Within r²SCAN, GaSb in F4̄3m, No. 216 (under (001)[110] shear, all other stress components relaxed) (remark: this method missed its lab check) is found to have an ideal shear strength (first peak of the true stress) of 8.02 GPa and a ratio of the ideal strength to the shear modulus of 0.185.

Within PBEsol, an ordered alloy with silicon at a site fraction x = 1/8 on the indium sublattice of InP in F4̄3m, No. 216 (cell formula In₇SiP₈, SG F4̄3m, charge 0, shear plane (111), shear direction [112̄], other σij = 0) (remark: not checked against measurements; earlier instabilities weren't tested) is found to have an ideal shear strength (first peak of the true stress) of 2.90 GPa, an engineering shear strain at the peak stress of 31.5 % and a change in the ideal shear strength from the pure host's of -27.1 %.

Within PBEsol, AlAs in F4̄3m, No. 216 (relaxed shear on the (111) plane in the [112̄] direction at a fixed hydrostatic pressure of −2 GPa, stress and strain measured from equilibrium at that pressure) (remark: not checked against measurements; another distortion may set in much earlier) is found to have an ideal shear strength (first peak of the true stress) of 5.19 GPa and an engineering shear strain at the peak stress of 35 %.

ZrN in Fm3̄m, No. 225 (sheared along [11̄0] on the (110) plane with hydrostatic pressure held at 4 GPa, remaining stresses relaxed, stress and strain referenced to the hydrostatically compressed crystal) was studied in PBEsol (remark: not checked against measurements; in r2SCAN an instability sets in before the peak), where its ideal shear strength (first peak of the true stress) equals 30.6 GPa and its engineering shear strain at the peak stress equals 21 %.

Within PBEsol, Ru in P6₃/mmc, No. 194 (under (112̄2)[1̄1̄23] shear, all other stress components relaxed) (remark: the same calculation in r2SCAN missed its lab check; in r2SCAN an instability sets in before the peak) is found to have an ideal shear strength (first peak of the true stress) of 25.6 GPa.

Sn₅Cu₆ in C2/c, No. 15 (η′-phase structure, axes b < c < a, β = 98°, in shear on (110) along [1-10], other stresses relaxed) was studied in r²SCAN (remark: this method missed its lab check; earlier instabilities weren't tested), where its ideal shear strength (first peak of the true stress) equals 5.52 GPa.

MoS2 in P63/mmc (2H polytype, in shear on (10-10) along [-12-10], other stresses relaxed) was studied in optB88-vdW (remark: the same calculation in r2SCAN+rVV10 missed its lab check; in r2SCAN+rVV10 an instability sets in before the peak), where its ideal shear strength (first peak of the true stress) equals 10.1 GPa.

Fe in Im-3m (in shear on (123) along [-1-11], other stresses relaxed) was studied in r²SCAN (remark: the same calculation in PBEsol missed its lab check; functionals differ widely for this metal), where its ideal shear strength (first peak of the true stress) equals 4.63 GPa.